{"compound": "diamond cubic Si", "space_group": "Fd-3m", "system": "Ni on Si's site", "method": "DD-RSH-CAM", "remark": "less sure for a partly filled d or f shell; this method missed its lab check", "acceptor level (0/-1) above E_v [eV]": 0.43, "acceptor level (0/-1) below E_c [eV]": 0.66, "experiment": "Si (Fd-3m): defect level above the valence band 0.33 eV (single crystal, for Ni, acceptor), defect level below the conduction band 0.43 eV (for Ni, acceptor)"}
{"compound": "gaseous P(OMe)", "system": "name: methoxophosphorus", "method": "ωB97X-D3(BJ)", "q_Hirshfeld(P) [e]": 0.07, "Hirshfeld charge of the OMe group [e]": -0.07, "Hirshfeld ρ_s(P)": 1.73, "Hirshfeld α − β electron population of the CH3O fragment": 0.28}
{"compound": "interstitial H atom near the interface of Al₀.₂₅Ga₀.₇₅N strained in-plane to GaN(0001)", "system": "5.0 Å into the Al0.25Ga0.75N from interface 1, the Ga face, (0001), of GaN against Al0.25Ga0.75N, bonded to 1 N at charge +1, bonded to 1 Al + 2 Ga at charge -1", "method": "HSE06 hybrid DFT", "remark": "one site in one model; a metastable level; this method missed its lab check", "defect level above the GaN VBM for a change of charge from 0 to -1 with atoms frozen in the initial-state geometry [eV]": 3.11, "Franck-Condon relaxation energy in charge state -1 after the vertical transition from 0 [eV]": 1.14, "defect level above the GaN VBM for a change of charge from -1 to 0 with atoms frozen in the initial-state geometry [eV]": 1.00, "Franck-Condon relaxation energy in charge state 0 after the vertical transition from -1 [eV]": 0.97, "total mass-weighted displacement, 0/-1 [amu^½ Å]": 2.0}
{"compound": "SiF₃N(CH₃)₂ adsorbate on the silicon-terminated (112) face of tetragonal-phase MoSi₂", "method": "optB88-vdW//rev-vdW-DF2", "remark": "the same calculation in rev-vdW-DF2 missed its lab check", "chemisorption or physisorption energy (negative if bound) [eV]": -0.89, "formation energy with respect to gaseous CH₄, NH₃, SiH₄, HF and H₂ [eV]": -3.67}
{"compound": "amorphous ternary oxide containing indium and gallium in a mole ratio of 1 to 2", "system": "In atom (with a share of the trapped electrons; neighbours O at 2.22, 2.27, 2.29, 2.31, 2.35 and 2.44 Å; nearest metal Ga at 2.62 Å; 2.78 Å from the defect) at interstitial H (charge -1; as a hydroxyl; nearest metals Ga at 2.3 Å, Ga at 2.6 Å, Ga at 2.7 Å, In at 2.8 Å and Ga at 3.1 Å)", "method": "r2SCAN meta-GGA", "remark": "such values missed their lab check, which had only other elements; a learned potential made the glass; metals trap two of the electrons, and in HSE06 such forms are almost never as stable as charge +1; includes a lasting rearrangement of the glass", "¹¹⁵In nuclear quadrupole coupling constant (C_Q) [MHz]": -263, "asymmetry η_Q of the quadrupole coupling tensor": 0.41}
{"compound": "the reaction CNH2* → NH2* + C* on Ni/Si-terminated NiSi(010) (axes b < a < c)", "method": "harmonic transition-state theory on rev-vdW-DF2", "remark": "this method missed its lab check on barriers", "log10 k_fwd (s⁻¹) at 200 °C": 4.0, "log10 k_fwd (s⁻¹) at 300 °C": 5.7, "log10 k_fwd (s⁻¹) at 400 °C": 6.8, "common logarithm of the rate constant of the back reaction in s⁻¹ per site, at 300 °C and unit coverages": 2.3}
{"compound": "gas-phase reaction AlBr3 + H2O → AlBr2(OH) + HBr", "method": "ωB97M(2)//PBE0-D3(BJ)", "remark": "not checked against measurements; the saddle lies below the separated products; the reactants first form a complex; the barrier from the reactants' complex may be much higher", "Δ‡H (one step, 298 K, from separated reactants) [kJ mol⁻¹]": -8.7}
{"compound": "a-InGaZnO (In:Ga:Zn = 1:1:2)", "system": "O atom (bonded to 1 In and 2 Ga; 2.73 Å from the defect) at an O vacancy holding one H (charge +1; as H on metal; the missing O was bonded to 1 In, 1 Ga and 2 Zn; nearest metals Zn at 1.9 Å, Ga at 1.9 Å, In at 2.2 Å, Zn at 2.4 Å and In at 3.4 Å)", "method": "HSE06 on r²SCAN geometries", "remark": "such values missed their lab check; a learned potential made the glass", "nuclear quadrupole coupling constant C_Q of ¹⁷O [MHz]": 5.13}
{"compound": "the second transition state in the aqueous cleavage of the Ga-As bond of Ga(OH)2(H2O)-AsH2 (a cluster model of GaAs) by acid hydrolysis with H3O⁺", "system": "6 further explicit waters, etchant at 1 mol/L, hydrolysis; at this point: Ga-As breaks", "method": "ωB97M-V/SMD//B3LYP-D4", "Wiberg bond index of the Ga–As bond to the leaving group": 0.25, "IAO partial charge of the central Ga [e]": 1.31, "q_IAO(leaving As) [e]": 0.21}
{"compound": "amorphous InGaZnO4 (cooled at 270 K/ps)", "system": "O atom (of a hydroxyl; neighbours Ga at 1.92 Å (which has 4 O), Zn at 2.17 Å (4 O), In at 2.19 Å (6 O); H at 0.989 Å; 0.99 Å from the defect) at interstitial H (charge +1; as a hydroxyl; nearest metals Ga at 2.4 Å, Zn at 2.6 Å, Ga at 2.6 Å, In at 2.7 Å and In at 2.7 Å)", "method": "LAK ΔSCF on r²SCAN geometries", "remark": "a learned potential made the glass; without the cell's charged background, about 0.2 eV higher per unit of positive charge", "E_B(O 1s) − ⟨E_B(O 1s, defect-free film)⟩ [eV]": 1.90}
{"compound": "CHOH adsorbed on Mo(110) precovered with 7.1 F per nm²", "system": "1.12 nm² cell", "method": "rev-vdW-DF2", "remark": "the layer rearranges into a higher form than its reference, and a lower one may exist", "smallest bond length between C of the adsorbate and Mo of the surface [Å]": 2.11, "smallest bond length between O of the adsorbate and Mo of the surface [Å]": 2.21, "C–H bond length in the adsorbate [Å]": 1.10, "C–O bond length in the adsorbate [Å]": 1.58, "O–H bond length in the adsorbate [Å]": 0.98}
{"compound": "amorphous Ga2O3", "system": "O atom (bonded to 3 Ga; to 4 Ga without the defect; 3.44 Å from the defect) at an O vacancy (charge 0; the missing O was bonded to 3 Ga; nearest metals Ga at 1.5 Å, Ga at 1.6 Å, Ga at 2.2 Å, Ga at 3.4 Å and Ga at 3.5 Å)", "method": "HSE06 on r²SCAN geometries", "remark": "such values missed their lab check; a learned potential made the glass; the sign means little, as η is near 1", "nuclear quadrupole coupling constant C_Q of ¹⁷O [MHz]": 4.21}
{"compound": "elementary step SiF* + H* → HF* + Si* on TaSi₂(101̄2) with Si termination", "method": "optB88-vdW//rev-vdW-DF2", "remark": "the same calculation in rev-vdW-DF2 missed its lab check", "barrier height from the separately adsorbed reactants [eV]": 2.18}
{"compound": "the gas-phase dissociative electron attachment e⁻ + TiCp → Ti⁻ + Cp", "method": "ωB97M-V//ωB97X-D3(BJ)", "remark": "not checked against measurements; unsure, as CCSD(T) disagrees; a ground state's spin is unsure", "E_th (thermochemical, 0 K) [eV]": 3.33}
{"compound": "monoclinic HfO₂", "system": "Co in an interstitial position, spin-polarized, total moment 1 μB at charge state -2 and 0 μB at charge state -3", "method": "HISS", "remark": "one charge is never the lowest (negative U); may be a broken-symmetry spin state; such values missed their lab check", "lattice relaxation energy in charge state -2, starting from the relaxed structure of charge state -3 [eV]": 0.89, "mean number of phonons emitted (Huang–Rhys factor) on relaxing in charge state -2 from the charge -3 geometry": 28, "effective vibrational quantum ħΩ at charge -2 along the generalized coordinate Q between charge states -2 and -3 [meV]": 24, "lattice relaxation energy in charge state -3, starting from the relaxed structure of charge state -2 [eV]": 0.88, "mean number of phonons emitted (Huang–Rhys factor) on relaxing in charge state -3 from the charge -2 geometry": 27, "effective vibrational quantum ħΩ at charge -3 along the generalized coordinate Q between charge states -2 and -3 [meV]": 25}
{"compound": "amorphous In-Ga-Zn oxide (In:Ga:Zn = 5:1:3)", "system": "O atom (of a hydroxyl; neighbours Zn at 2.04 Å (which has 4 O), Zn at 2.11 Å (4 O), In at 2.30 Å (5 O); H at 0.991 Å; 0.99 Å from the defect) at an O vacancy holding two H (charge +2; as one H on metal and a hydroxyl; the missing O was bonded to 2 In and 1 Zn; nearest metals In at 2.0 Å, In at 2.1 Å, Zn at 2.3 Å, In at 3.2 Å and Zn at 3.3 Å)", "method": "HSE06 ΔSCF on r²SCAN geometries", "remark": "a learned potential made the glass; without the cell's charged background, about 0.2 eV higher per unit of positive charge", "E_B(O 1s) − ⟨E_B(O 1s, defect-free film)⟩ [eV]": 1.47}
{"compound": "reaction Ru(hfac)2(CO)2* + O* → Ru(hfac)(CO)2* + CF3C(O)2CHC(CF3)O* on Ru(0001)", "system": "hfac: hexafluoroacetylacetonate", "method": "harmonic transition-state theory on rev-vdW-DF2", "remark": "this method missed its lab check on barriers; only an estimate, as no saddle converged", "log10(k_f/s⁻¹) at 200 °C, per site at unit coverages": -4.4, "log10(k_f/s⁻¹) at 300 °C, per site at unit coverages": -0.9, "log10(k_f/s⁻¹) at 400 °C, per site at unit coverages": 1.6, "common logarithm of the rate constant of the back reaction in s⁻¹ per site, at 300 °C and unit coverages": -6.0}
{"compound": "breaking of the silicon-silicon bond in SiHF₂-SiH₃ (a molecular model of silicon) by liquid water", "system": "neat H₂O, associative path, 3 added explicit H₂O", "method": "ωB97M-V/C-PCM//B3LYP-D4", "remark": "this method missed its lab check; the change with temperature is unreliable", "log10 of the per-bond transition state theory rate in s⁻¹ at 80 °C in pure H2O": -2.8, "log10 of the per-bond transition state theory rate in s⁻¹ at 160 °C in pure H2O": -1.4}
{"compound": "gaseous MoSF3⁺", "system": "singlet, cation of: trifluorosulfidomolybdenum", "method": "ωB97X-D3(BJ)", "q_Hirshfeld(Mo) [e]": 1.14, "q_Hirshfeld(S) [e]": 0.19, "Hirshfeld net atomic charge on each fluorine [e]": -0.11}
{"compound": "C-for-N substitution at the (101̄0) 180° domain wall of wurtzite-structure AlN", "system": "IDB* zigzag wall, q = -1, 93 Å² of wall per defect, wall kept planar as it moves", "method": "LDA on r²SCAN+rVV10 geometries", "remark": "not checked against measurements; uncorrected for its images' field, which can attract the wall", "domain-wall step barrier through the defect, easier direction [eV]": 2.801, "energy barrier for the domain wall to step through the defect in the harder direction [eV]": 2.887, "overall activation energy for the domain wall to cross the defect, easier direction [eV]": 3.035, "overall activation energy for the domain wall to cross the defect, harder direction [eV]": 3.055}
{"compound": "aqueous species Cu(C₂O₄)₂³⁻", "system": "distorted T-shaped, singlet, ligand bound by 3 carboxyl O; ligand, in any protonation state: oxalate", "method": "B3LYP-D4/C-PCM with no outer waters", "highest harmonic frequency [cm^-1]": 1635}
{"compound": "free-standing TiO₂(110) thin film (rutile, P42/mnm, 4 cation layers)", "system": "2×1 cell, with 2 × (O replaced by 2 F) on each face per 38 Å² cell", "method": "one-shot HSE06 on r²SCAN+rVV10 orbitals and geometries", "remark": "not checked against measurements", "E_surf (mean of both faces, relative to the crystal and free HF and H2O at 0 K) [J/m^2]": -0.47, "formation energy of the F-substituted slab from the clean slab and HF with loss of H₂O, per O replaced by 2 F (negative if favourable) [eV]": -1.119, "Δ(E_vac − E_VBM) relative to the bare film (bulk VBM, mean of the two faces) [eV]": 1.36}
{"compound": "polar orthorhombic (Pca21) Hf0.5Zr0.5O2 with Y on 6.25% of the cation sites, Ce on 3.12% of the cation sites and compensating vacancies on 1.56% of the O sites", "system": "stress-free, one quasi-random Zr15Hf14Y2CeO63 cell, uniform polarization reversal with the polar and spacer layers swapping roles", "method": "r2SCAN meta-GGA", "remark": "the same calculation in r2SCAN+rVV10 missed its lab check; real films switch at far lower fields", "E_c,int from the path's maximum slope, forward direction [MV/cm]": 10.1, "E_c (intrinsic, max. path slope, backward) [MV/cm]": 7.1}
{"compound": "pristine NiAl(110)", "system": "surface Ni atom (bonded to 6 Al and 4 Ni, and to Cl of the adsorbate; 0.2 Å below the adsorbate-free surface's top heavy atom; one of 2 alike) beside reacted Cl2 (split into 2 × Cl (on Al and Ni)), areal coverage of 1.08 per square nanometer", "method": "r²SCAN+rVV10", "remark": "other products may be lower", "shortest Ni–Al bond [Å]": 2.36, "d_max(Ni–Al) [Å]": 2.61, "smallest bonded Ni–Ni distance [Å]": 2.72, "largest bond length d(Ni–Ni) [Å]": 3.03, "Ni(surface)-Cl(adsorbate) bond distance [Å]": 2.36}